compound & symmetry & system & functional & remark & result \\
\hline
bare Cu(100) & - & ordered monolayer of the phosphonic acid C11H26NO3P (R-PO(OH)2 → RPO3H* + ½ H2, R = 11-aminoundecyl) & BEEF-vdW on rev-vdW-DF2 geometries & not checked against measurements; a small difference, which magnifies errors; at one density or more, a proton has passed between the heads, so the equation gives their average form & differential reaction energy per molecule from 4.51 to 5.26 molecules/nm² (negative = favorable) -1.3 eV \\
amorphous InGaZnO4 of low density (5.24 g/cm³) & - & O vacancy holding one H (charge 0; as H on metal; the missing O was bonded to 2 Ga and 1 Zn; nearest metals Ga at 1.7 Å, Zn at 2.0 Å, Ga at 2.3 Å, Zn at 3.0 Å and Zn at 3.4 Å) & HSE06 & not checked against measurements; a learned potential made the glass; it may ionize in a larger cell & energy above the average of the two neighbouring charge states (positive values indicate a form that is never stable) 0.91 eV \\
beta-Ga2O3 & C2/m & Mg on Ga's site next to a vacancy of Ga, on the Ga site with 4 O neighbours at a mean 1.84 Å and the Ga site with 4 O neighbours at a mean 1.84 Å, net spin 2 μB at charge +2 and 1 μB at charge +1 & DD-r2SCAN & the same atoms are lower as another defect; the host also self-traps holes; such values missed their lab check & E_abs for hole photoemission to the valence band from q = +2 (vertical) 2.89 eV \\
α-Al2O3 & R-3c, #167 & Fe_i center, defect charge +3, spin moment 1 μB, n_def = 1×10²⁰ cm⁻³, scattering by free carriers excluded, direction-averaged & PBEsol (partly with r2SCAN force constants) + T-matrix and Boltzmann transport & the same calculation in r2SCAN missed its lab check on dopants that give free carriers; the defect's scattering is probably a little low; leaves out scattering by the defect's spin or reorientation; sensitive to a small gap between the defect's levels & suppression of the phonon thermal conductivity at room temperature 28 %; excess thermal resistivity at room temperature 11 m K/kW \\
the reaction SiH3CH3* → SiH2CH3* + H* on Si-terminated NbSi2(10-12) precovered with 3.9 N(CH3)2 per nm² & - & 1.53 nm² cell & optB88-vdW//rev-vdW-DF2 & the same calculation in rev-vdW-DF2 missed its lab check on clean surfaces' barriers; the layer rearranges into a higher form than its reference, and a lower one may exist; it binds differently on the clean surface & difference in gas-referenced transition-state energy between the covered and clean surfaces (covered − clean) 0.72 eV \\
amorphous mixed oxide of indium, gallium and zinc in the atomic proportions 3:2:1 & - & O atom (bonded to 2 In and 1 Ga at 1.85 to 2.19 Å), quenched, defect-free, sample ID 3 & LAK on r2SCAN geometries & such values missed their lab check; a learned potential made the glass & NQCC C_Q for ¹⁷O 3.12 MHz \\
Ru & P63/mmc & randomly placed I atoms on Ru sites, 3.1 per 100 lattice sites & PBEsol & - & DOS at EF 0.82 states/(eV atom) \\
peroxyacetic acid oxidation of the Si-Si bond in SiF3-Si(SiH3)2GeH3, a cluster model of SiGe, in water & - & 3 extra explicit H2O, [etchant] = 1 M, multistep oxidation pathway & PBE0-D3(BJ)/SMD//B3LYP-D4 & this method missed its lab check & Δ‡G at 25 °C (greatest increase from the reactants or any preceding local minimum) 35.2 kJ/mol; per-bond log10 TST rate (rate in s⁻¹) for 1 M etchant at T = 25 °C 6.6 \\
O vacancy near the SiO2/polar-GaN interfaces & - & 1.2 Å into the amorphous SiO2 from interface 1, the Ga face, (0001), of GaN against SiO2, total charge 0, reaction: the O vacancy + H2 → 2 H on its cations & r2SCAN+rVV10 & one path at one site in one model; not checked against measurements & reaction energy ΔEr (EFS − EIS) -0.84 eV \\
dication [Cr(C3H3O4)(H2O)4]²⁺ in water & - & octahedral, quartet, ligand bound by 2 carboxyl O, protonated at carboxyl O; ligand, in any protonation state: malonate & B3LYP-D4/C-PCM with no outer waters & - & minimum Cr–O_carboxyl bond distance 1.903 Å; longest Cr–O(carboxyl) bond length 1.970 Å; shortest Cr–O(aqua) bond length 2.007 Å; Cr–H2O bond length (max) 2.026 Å \\
single Sb adatom on clean GaAs(110) & - & - & rev-vdW-DF2 & not checked against measurements & adsorption energy referenced to the isolated gas-phase atom (negative if bound) -2.100 eV \\
fluorinated (10-10)-oriented wurtzite ZnO, fluorine areal density 11.9×10¹⁴ cm⁻² & - & ligand transfer F* + Ga(CH3)3 → CH3* + GaF(CH3)2, which hands CH3 to a top Zn atom (originally bonded to 4 F and 1 O), periodic surface cell, 1.34 nm² in area & RPBE//r2SCAN+rVV10 & not checked against measurements; the surface is metastable, as it has a lower form & energy of the deepest minimum found relative to the separated reactants 0.13 eV; E(separated products) − E(most strongly bound state found) 0.21 eV \\
reaction Ir(EtCp)(chd)* → Ir(EtCp)* + chd* on Ir(111) precovered with 5.6 CO per nm² & - & 1.61 nm² cell, chd: 1,3-cyclohexadiene & harmonic transition-state theory on optB88-vdW//rev-vdW-DF2 & the same calculation in rev-vdW-DF2 missed its lab check on clean surfaces' barriers; the barrier may be too high, as the path starts above the reactants' lowest state; DFT didn't follow the whole path; may be too fast, as any rise to the separated fragments isn't counted & log10 kf(200 °C) in s⁻¹ -1.6; log10 kf(300 °C) in s⁻¹ 0.9; log10 kf(400 °C) in s⁻¹ 2.7 \\
hydroxylated m-HfO2(-111) with 2.3 terminal and 2.3 bridging OH groups per nm² & - & reaction O-AlMe(OiPr)* + H2O → O-Al(OH)(OiPr)* + CH4 (co-reactant's ligand exchange; following O-H* + AlMe2(OiPr) → O-AlMe(OiPr)* + CH4; the grafted Al is bonded to one O and one OH of the surface), slab model with a 1.31 nm² lateral cell & transition-state theory on ωB97M-V//r2SCAN+rVV10 & r2SCAN+rVV10 missed its lab check on barriers; a higher saddle may lie on the way; the barrier may be largely the molecule's release from another site & decadic logarithm of the rate per available site in 1/s, from the gas phase over the barrier, at 1 Torr and 400 °C -2.7; log10 of the rate coefficient in s⁻¹ for crossing the barrier out of the adsorbed state at 100 °C -12.5; log10 of the rate coefficient in s⁻¹ for crossing the barrier out of the adsorbed state at 200 °C -7.2; log10 of the rate coefficient in s⁻¹ for crossing the barrier out of the adsorbed state at 300 °C -3.8; log10 of the rate coefficient in s⁻¹ for crossing the barrier out of the adsorbed state at 400 °C -1.3 \\
GaN(0001), with OH on three in four of the top Ga atoms and H2O on the rest & - & Si atom (in Cl5Si2; bonded to 3 Cl and Si) of the adsorbed product of the step O-H* + Si2Cl6 → O-Si(SiCl3)Cl2* + HCl (SiCl3 = trichlorosilyl), coverage 0.95 per nm² & r2SCAN ΔSCF on r2SCAN+rVV10 geometries & not checked against measurements; the slab has an unscreened polarization field; the surface is metastable, as it has a lower form; the product may have lower forms & Si 2p3/2 binding energy minus that of Si bonded to 3 Cl and Si in gaseous Si2Cl6 -1.69 eV; initial-state Si 2p3/2 CLS vs. Si with 3 Cl and one Si as nearest neighbors in Si2Cl6 vapor -0.77 eV; final-state contribution to the Si 2p3/2 core-level shift relative to Si bonded to 3 Cl and Si in gas-phase Si2Cl6 -0.92 eV \\
orthorhombic PtSi & #62 & off-center Cl on Pt's site & PBEsol & not checked against measurements; the crystal distorts easily, so it may depend on the cell & formation energy above that of the most favorable Cl site, at the Pt-rich extreme where the formation energy of a native defect falls to zero 1.27 eV; formation energy relative to the most stable Cl site, at the midpoint of the chemical potential range 0.31 eV \\
Mg1 Se2 Zn1 & P-4m2, #115 & Gd_Mg center, chemically ordered alloy & DD-RSH-CAM & a charge may not be stable; the carriers may be the host's own; this method missed its lab check; 4f levels left out & (−1/+1) defect level above the top of the valence band 3.70 eV; (−1/+1) defect level below the bottom of the conduction band 0.05 eV \\
diffusion of the Ni self-interstitial along the coincidence interface of NiAl(110) with Ta-terminated WC-type TaN(0001) & - & periodic interface cell with 13:20 surface cells, 16.1° between the lattices, TaN strain 1.5% × -0.6% & r2SCAN & this method missed its lab check; an idealized interface & E_segr vs the same defect in bulk NiAl (<0 = bound) -2.70 eV \\
one-layer MoS2 with 1.4 S atoms per nm² replaced by F & - & recoil ejection of MoF from the surface, outward kick normal to the surface on all of MoF including shared ligands, 5 Mo-S and 2 F-Mo bonds to the surface, Mo 1.58 Å below the highest atom, A = 1.40 nm², T = 0 K & r2SCAN & on a coarse k-mesh that may miss the band edges & calculated electronic band gap of the surface slab before the recoil impulse 0.64 eV \\
protonolysis reaction TaCl5(g) + CH3CH2OH(g) → Ta(CH3CH2O)Cl4(g) + HCl(g) & - & - & ωB97X-D3(BJ) & - & ΔS_rxn at 298 K and 1 bar -6.6 J/(mol K); ZPE correction to ΔH_rxn -10.1 kJ/mol \\
4H-SiC & P63mc & interstitial Ir, 4H polytype, charge +2, spin 1/2, about Cs symmetry, nucleus: Si with 4 C at 1.76 to 2.04 Å and 1 Ir at 2.18 Å, 2.18 Å from the atom with the most spin & PBEsol on HSE06 geometries & this charge is never the stable one; sensitive to the k-mesh; the isotropic part lacks core polarization & isotropic part of the ²⁹Si hyperfine tensor -5.36 MHz; anisotropic ²⁹Si hyperfine constant b (A∥ = a + 2b) -6.84 MHz \\
interstitial O near the interface of amorphous HfO2 on amorphous SiO2 & - & 3.4 Å into the amorphous HfO2 from interface 2, bonded to 2 O at charge +2, bonded to 4 Hf at charge -2 & HSE06 & one site in one model; its depth differs with its charge & net spin polarization N↑ − N↓ in charge state +2 0.00 Bohr magnetons; shortest bond distance from the O atom, to a neighboring O, charge state +2 1.434 Å; net atomic charge on the O atom from IAO population analysis, charge state +2 -0.01 e \\
gas-phase reaction WOCl4 + CH3CH(CH3)OH → WO(CH3CH(CH3)O)Cl3 + HCl & - & - & transition-state theory with Eckart tunneling on ωB97M-V//ωB97X-D3(BJ) & this method missed its lab check on rates; overstated, as the saddle lies below the reactants & log10 of the per-collision reaction probability at 100 °C in the high-pressure limit -4.2; log10 of the per-collision reaction probability at 200 °C in the high-pressure limit -4.6; log10 of the per-collision reaction probability at 300 °C in the high-pressure limit -4.8; log10 of the per-collision reaction probability at 400 °C in the high-pressure limit -4.9 \\
Al vacancy near the SiO2/polar-Al0.25Ga0.75N interfaces & - & 3.9 Å into the Al0.25Ga0.75N from interface 2, the N face, (000-1), of Al0.25Ga0.75N against SiO2, at a site bonded to 4 N, Fermi level at the VBM of Al0.25Ga0.75N, against fcc Al & r2SCAN & one site in one model; not converged with the cell's size; not checked against measurements & E_form(q = -2) 11.65 eV \\
amorphous GeSe2 & - & reaction Se-Se + HCl → Se-Cl + H-Se of one molecule with one Se-Se bond, at one 2.35 Å bond picked as typical, with the attacked Se bonded to 1 Se and 1 Ge, and the leaving Se to 1 Se and 1 Ge at an angle of 96° to the bond & PBE0-D3(BJ) on r2SCAN+rVV10 geometries & the same calculation in r2SCAN+rVV10 missed its lab check on reaction energies; a learned potential made the glass; the attacked bond doesn't fully break & energy change on reaction, starting from the free gas and the gas-free glass (negative when favoured) 0.44 eV \\
decomposition of adsorbed Pt(CH3)(CO)2 to adsorbed Pt(CO)2 and adsorbed CH3 on the Pt(111) surface & - & - & r2SCAN+rVV10//rev-vdW-DF2 & this method puts whole depositions too far uphill; a ligand is bound by another atom than usual & reaction energy relative to isolated adsorbed species, without coadsorbate interactions -0.09 eV \\
Si(100)-2×1 with the dangling bond of every dimer atom saturated by one H & - & etch step (*Si)2(*SiH)SiH + CF3(g) → (*Si)2(*SiH)Si• + CHF3(g) (CF3• taking H), simulation box with 1.18 nm² in-plane area & HSE06-D3(BJ)//r2SCAN+rVV10 & its k-points omit Γ, so the gap may be too wide & calculated Eg of the thin slab before reaction, surface states included 2.12 eV; highest occupied level of the slab relative to the vacuum level before reaction -5.50 eV; lowest unoccupied orbital energy of the initial slab on the absolute vacuum scale -3.38 eV; calculated band gap of the thin slab at the transition state, including surface states 2.05 eV; calculated band gap Eg of the thin slab after reaction (surface states included, any gas-phase product removed) 1.47 eV; position of the slab's highest occupied electronic level after the step and loss of any gaseous product (vacuum level set to zero) -5.30 eV \\
initially clean m-WO3(001) with an adsorbed HBr density of 3.7 × 10¹⁴ cm⁻² & - & removal of one surface atom as H2O(g), periodic surface cell, 1.08 nm² in area & rev-vdW-DF2//r2SCAN+rVV10 & not checked against measurements; an upper bound & lowest removal energy found among the sites, with any ligands supplied by the surface 2.09 eV \\
Si dangling bond back-bonded to three Si atoms near the HfSiO4/Si(001) interface & - & 0.5 Å into the Si from interface 2, the lower (001) face of Si against HfSiO4, total charge 0, reaction: Si• + HCl → Si-Cl + H & HISS & one path at one site in one model; a route with other bond changes is lower; the released atom ends up bonded, not free; not checked against measurements & activation barrier in the forward direction 0.80 eV; ETS − EFS 2.29 eV \\
added nickel atom in amorphous silicon oxycarbide with 9% C and no H & - & q = 0, average of the lowest-energy sites of the cells & r2SCAN & this method missed its lab check; the glass is a bond-switching model & distance between Ni and the closest atom 1.96 Å \\
3C-GaP & - & nearest-neighbor O_P–N_P pair, charge 0, spin 1/2, about Cs symmetry, nucleus: P with 4 Ga at 2.36 Å, 6.02 Å from the atom with the most spin, mean of 2 alike & PBEsol on HSE06 geometries & - & net spin within the atom's Voronoi cell 0.016 electrons \\
the aqueous conversion of [Ce(C3H6NO3)(H2O)6]²⁺ (capped square antiprismatic, doublet, ligand bound by 1 alcohol OH, 1 amine N and 1 carboxyl O, protonated at coordinated alcohol O) to [Ce(C3H6NO3)(H2O)7]²⁺ (tricapped trigonal prismatic, doublet, ligand bound by 1 amine N and 1 carboxyl O, protonated at alcohol O) & - & balanced by liquid water; ligand, in any protonation state: L-serinate & PBE0-D3(BJ)/SMD//B3LYP-D4 with no outer waters & not checked against measurements & Gibbs energy change under standard-state conditions at 25 °C 21.9 kJ/mol \\